Computed values

| Crystal | Symmetry | System | Method | Total magnetic moment per cell [μB] | max. atomic spin moment ms [μB] |
|---|---|---|---|---|---|
| Mg3Ga2SnO8 | Cm | Cu substituting for Mg (site 1 of 3), 1 in 6 | PBEsol | 1 | 0.617 |